{"compound": "elementary step SiH₃N(CH₃)₂* → N(CH₃)₂* + SiH₃* over the Si termination of NbSi₂(101̄2) in the presence of preadsorbed niobium (16.9 atoms/nm²)", "system": "1.53 nm² surface supercell", "method": "r²SCAN+rVV10//rev-vdW-DF2", "remark": "the same calculation in rev-vdW-DF2 missed its lab check on clean surfaces' barriers; the surface itself rearranges; the layer rearranges into a lower form than its reference; an adsorbed state may be short-lived; it may split as it lands; counts from the reactant's rearranged layer; the layer is metastable; only an estimate, as no saddle converged", "forward barrier E_a,fwd, referenced to the adsorbed reactant [eV]": 0.16}
{"compound": "a single Cu adatom at a close-packed step of Pt(100)", "method": "transition-state theory on r²SCAN+rVV10", "remark": "this method missed its lab check on barriers; the program warned about an electronic state; the prefactor is assumed, and may be tenfold off", "step-down rate per path via exchange with a step-edge atom at 25 °C [s⁻¹]": 2e-07, "step-down rate per path via exchange with a step-edge atom at 100 °C [s⁻¹]": 0.0015, "step-down rate per path via exchange with a step-edge atom at 250 °C [s⁻¹]": 40, "step-down rate per path via exchange with a step-edge atom at 400 °C [s⁻¹]": 11000}
{"compound": "C", "space_group": "Fd-3m", "system": "B on C's site next to a vacancy of C, net spin 0 μB at charge +1 and 1 μB at charge 0", "method": "HISS", "remark": "such values missed their lab check", "spectral width of the emission at T = 0 K (e⁻ capture, initial q = +1) [eV]": 0.25, "PL band width W(0 K) for hole capture by the 0 state [eV]": 0.24}
{"compound": "gas-phase abstraction Pt(CH3)2(cod) + O → Pt(CH2)(CH3)(cod) + OH", "system": "cod: 1,5-cyclooctadiene", "method": "PBE0-D3(BJ)//ωB97X-D3(BJ)", "remark": "the same calculation in ωB97M-V missed its lab check on transition metals' reaction enthalpies", "enthalpy change from reactants to products at 298 K [kJ/mol]": -32.4}
{"compound": "a bilayer of α-In2Se3-type In2S3 (fourfold side up) on α-In2Se3-type In2S3 (fourfold side down) sliding from AbBcA BaCcB to AbBcA CbAaC stacking", "system": "at +2% biaxial strain, sites lettered from the bottom, anions in capitals", "method": "rev-vdW-DF2", "remark": "not checked against measurements", "formation energy of a shear domain wall within the FK model [eV/nm]": 0.725, "formation energy of a tensile domain wall within the FK model [eV/nm]": 1.313, "Frenkel–Kontorova soliton width for a tensile wall [nm]": 5.37}
{"compound": "TaN", "space_group": "P6̄m2", "system": "diffusion of interstitial Cl, host N pushed off its site and replaced by Cl in the relaxed initial state", "method": "PBEsol on rescaled r²SCAN geometries", "remark": "not checked against measurements; the small cell strains the interstitial, raising its energy; the small cell strains the saddle, raising its energy; a lower path may have been missed; reaching this path from the most stable site may cost more", "activation barrier for 3D migration neglecting zero-point vibrational energy [eV]": 4.13, "energy barrier to diffusion in 3D with zero-point vibrational energy from r2SCAN [eV]": 4.11}
{"compound": "Mo substitution for Al at the coincidence-lattice interface between RuAl(110) and O-terminated α-quartz SiO₂(0001)", "system": "one impurity atom per 1.26 nm², near-coincidence match of 10:6 surface cells, in-plane rotation 0°, misfit accommodated by straining SiO₂ 1.1% and -1%", "method": "RPBE", "remark": "the same calculation in r2SCAN missed its lab check; an idealized interface, with no sites tried inside the SiO2; the partner has distorted; the host has moments that may be an artifact; the interface was relaxed in a higher electronic state; the conductor would break within itself first; the fracture surfaces are metastable; the bare oxygen-rich face may have a lower form", "change in Griffith work of interfacial separation per solute atom (Rice-Wang, negative if embrittling), solute on the RuAl fracture surface [eV]": 0.02}
{"compound": "the reaction CH3CH(CH3)OH* → CH3CH(CH3)O* + H* on Mo(110) precovered with 2.3 acac per nm²", "system": "1.75 nm² cell, acac: acetylacetonate", "method": "optB88-vdW//rev-vdW-DF2", "remark": "the same calculation in rev-vdW-DF2 missed its lab check on clean surfaces' barriers; the layer has a lower arrangement that the search missed", "forward barrier E_a,fwd, referenced to the adsorbed reactant [eV]": 0.18}
{"compound": "amorphous GaZnO_x (Ga/Zn = 1/2)", "system": "Zn atom (bonded to 4 O; 3.53 Å from the defect) at an O vacancy (charge 0; the missing O was bonded to 1 Ga and 2 Zn; nearest metals Zn at 1.3 Å, Ga at 1.6 Å, Zn at 1.7 Å, Zn at 3.4 Å and Ga at 3.5 Å)", "method": "r2SCAN meta-GGA", "remark": "not checked against measurements; a learned potential made the glass; with the core hole its sign may differ", "initial-state chemical shift of the Zn 1s binding energy from its mean in the defect-free film [eV]": 0.04, "Zn 1s binding energy shift without final-state effects, relative to the same atom in the absence of the defect [eV]": 0.01}
{"compound": "initial complex of NiHCl with SiH₄ on the gas-phase ligand-exchange pathway to NiH₂ + SiH₃Cl", "system": "on the triplet surface", "method": "ωB97M-V//ωB97X-D3(BJ)", "remark": "not checked against measurements", "ΔH_298 with respect to the isolated reactants [kJ/mol]": -30.6}
{"compound": "β-Ga2O3", "space_group": "C2/m", "system": "Ca on Ga's site next to a vacancy of O, charge +3, spin 1, on the Ga site with 4 O at a mean 1.84 Å and the O site with 3 Ga at a mean 1.91 Å, about C1 symmetry, nucleus: Ga with 4 O at 1.82 to 1.86 Å, 3.38 Å from the atom with the most spin", "method": "r²SCAN on HSE06 geometries", "remark": "the sign means little, as η is near 1", "C_Q(⁶⁹Ga) [MHz]": 17.2}
{"compound": "an extra O atom in amorphous W64B20N16", "system": "mean over cells, without zero-point energy", "method": "RPBE on rescaled r²SCAN geometries", "remark": "not checked against measurements; a most stable site has a host atom moved to another place, and a lower one may have been missed; a learned potential made the glass", "solution energy E_sol at the lowest-energy site (per atom, referenced to triplet O₂ gas) [eV]": -2.09}
{"compound": "the reaction HCHO* → CH2* + O* on Ru(0001) precovered with 11.8 O per nm²", "system": "1.02 nm² cell", "method": "harmonic transition-state theory on r²SCAN+rVV10//rev-vdW-DF2", "remark": "the same calculation in rev-vdW-DF2 missed its lab check on clean surfaces' barriers; the barrier may be too high, as the path starts above the reactants' lowest state; the layer rearranges into a higher form than its reference, and a lower one may exist", "base-10 logarithm of the forward reaction rate constant in s⁻¹ at 200 °C": -0.4, "base-10 logarithm of the forward reaction rate constant in s⁻¹ at 300 °C": 2.0, "base-10 logarithm of the forward reaction rate constant in s⁻¹ at 400 °C": 3.7, "log10 of the site-normalized backward rate constant in s⁻¹ at unit coverages, 300 °C": 0.5, "log10 of the probability of reaction per impinging gas molecule at 300 °C, provided the layer does not block it": -9.6}
{"compound": "Ge(001)-(2×1) with no spectator adsorbates around the reaction site", "system": "reaction B(C2H5)2* → BC2H5* + H* + C2H4(g) (β-hydride elimination; the group's β H atom goes to a surface Ge atom that is three or more bonds from its site) at the two atoms of one dimer (Ge-B(C2H5)2 and Ge-H), surface cell area 2.56 nm²", "method": "r²SCAN+rVV10", "ΔZPE of reaction (to separated products) [eV]": -0.23}
{"compound": "HfZrO4", "space_group": "Pc", "system": "Al on Hf's site next to interstitial H, polar orthorhombic phase, Hf and Zr in alternate (001) planes, charge -1, spin 1/2, about C1 symmetry, nucleus: Hf with 7 O at 2.06 to 2.34 Å, 3.28 Å from the atom with the most spin", "method": "HSE06 hybrid DFT", "remark": "hardly checked against measurements for such a metal; this charge is never the stable one; the isotropic part lacks core polarization", "isotropic hyperfine coupling constant of ¹⁷⁷Hf [MHz]": -13.1, "¹⁷⁷Hf anisotropic hyperfine parameter b (A∥ = a + 2b) [MHz]": 1.87}
{"compound": "elementary step CH₂CHCH₂* + * → CH₂CHCH* + H* on Ir(100)", "method": "RPBE//rev-vdW-DF2", "remark": "not checked against measurements", "ΔE_rxn (species adsorbed separately) [eV]": -0.20}
{"compound": "SiO₂(101) (α-cristobalite, 4.9 single silanols/nm²)", "system": "band of the bend of OH bonded to Si (the higher in wavenumber of 2 such; one mode per cell) at the reacting site after the step O-H* + Hf(OiPr)4 → O-Hf(OiPr)3* + iPrOH, 1.6 nm² supercell", "method": "DFT (PBEsol)", "remark": "not checked against measurements; another conformer than in r2SCAN+rVV10; the product may have lower forms; rough, from few k-points", "total in-plane IR intensity per cell (both components added) [km/mol]": 58}
{"compound": "aqueous cleavage of the Ge-Ge bond of GeH3-GeH3 (a cluster model of germanium) by water (helped by NH3)", "system": "explicit solvation by 3 extra waters, 1 molar etchant, direct channel, not via an adduct", "method": "ωB97M-V/C-PCM//B3LYP-D4", "remark": "this method missed its lab check", "ΔG of the reactant complex vs. separated reactants (25 °C) [kJ/mol]": 38.7, "relative Gibbs free energy of transition state 1 at 25 °C (Ge–O bond making, Ge–Ge bond breaking and H transfer, separated reactants = 0) [kJ/mol]": 126.5, "free energy at 25 °C of the bond-cleaved intermediate with a new group on the centre, relative to the isolated reactants [kJ/mol]": 116.9, "ΔG‡(TS2, H transfer) measured from the separated reactants at 25 °C [kJ/mol]": 138.9, "G_rel of the product complex (25 °C, reference: infinitely separated reactants) [kJ/mol]": 46.9}
{"compound": "ZrSSe (S-Zr-Se from the top) on HfSe₂ in the AbC CbA stacking", "system": "site order bottom to top, uppercase = anion, coherently strained layers", "method": "DFT-LDA", "remark": "not checked against measurements; rough, as the gap is nearly or fully closed", "total energy relative to the AbC AcB stacking [meV per unit cell]": 62.04, "spacing of the atomic planes bounding the van der Waals gap [Å]": 3.487, "dipole potential step (upper vacuum relative to lower vacuum) [mV]": 32.6}
{"compound": "otherwise clean Si₀.₅Ge₀.₅(001)-2×1 with its in-plane lattice constant fixed to that of Si (strain −2.0%)", "system": "reaction SiCl3* → SiCl2* + Cl* (decomposition of an adsorbed fragment; the group's Cl moves to a surface Si atom that is two bonds from its site, and its Si atom bonds to a surface Ge atom that is two bonds from its site) at the two atoms of one dimer (Si-SiCl3 and Si-Cl), surface cell area 2.36 nm²", "method": "RPBE//r²SCAN+rVV10", "remark": "not checked against measurements; one random arrangement of the alloy", "reaction energy to the product, at the best site found [eV]": -0.42}
{"compound": "wurtzite GaN", "space_group": "P63mc", "system": "Be on Ga's site next to In on Ga's site, charge 0, spin 1/2, about C1 symmetry", "method": "DD-PBE0 on HSE06 geometries", "spin population summed over all Be atoms [electrons]": 0.01, "spin population summed over all Ga atoms [electrons]": -0.01, "spin population summed over all In atoms [electrons]": 0.00, "spin population summed over all N atoms [electrons]": 1.01}
{"compound": "ordered Mg₀.₅Zn₀.₅Se", "space_group": "P4̄m2", "system": "In-for-Zn substitution, alloy with ordered site occupancies, growth conditions best suited to forming the defect, μ_In − μ_In(elemental) = 0 eV, μ_Zn − μ_Zn(elemental) = -0.35 eV", "method": "r²SCAN+rVV10 with HSE06 band edges", "remark": "not checked against measurements", "formation energy (charge +1, Fermi level at VBM) [eV]": -1.57, "formation energy (charge -1, Fermi level at VBM) [eV]": 4.10, "ΔH_f (E_F = E_VBM + E_g/2) [eV]": -0.09}
{"compound": "amorphous GaZnO_x (Ga/Zn = 1/5)", "system": "Zn atom (neighbours O at 1.97, 1.98 and 2.00 Å; H at 1.68 Å; nearest metal Ga at 3.12 Å; 1.68 Å from the defect) at an O vacancy holding one H (charge +1; as H on metal; the missing O was bonded to 1 Ga and 3 Zn; nearest metals Zn at 1.7 Å, Zn at 2.1 Å, Zn at 2.2 Å, Ga at 3.0 Å and Zn at 3.4 Å)", "method": "r2SCAN meta-GGA", "remark": "such values missed their lab check; a learned potential made the glass", "C_Q(⁶⁷Zn) [MHz]": -3.9, "EFG asymmetry parameter η": 0.56}
{"compound": "copper-doped CdTe (F-43m) with a dopant concentration of 9.0×10²⁰ atoms/cm³ (6.25% of the cadmium replaced)", "system": "ordered neutral dopants, r2SCAN+rVV10 lattice parameters of the pristine host, spin-orbit coupling neglected", "method": "HSE06 on r²SCAN geometries", "remark": "this method missed its lab check", "energy upshift ΔE of the fundamental absorption edge [eV]": 0.141, "hole conductivity effective mass [m0]": 0.625, "bare plasma frequency ω_p [eV]": 1.41}